First-principles data

r²SCAN+rVV10 predicts that Bi2RhSr (Cmcm, No. 63) has a computed band gap of 0.00 eV.
HSE predicts that langbeinite-type Rb2Ca2S3O12 has a computed band gap of 7.33 eV.
HSE predicts that ZnMgSe2 (P-4m2, No. 115) has a computed band gap of 2.94 eV.
r²SCAN+rVV10 gives PtCd15Hg8Se16S8 (P1, No. 1) a computed band gap of 0.32 eV.